DFT results

[r2SCAN] La6TcO12 in R-3: E_form = -3.28 eV atom⁻¹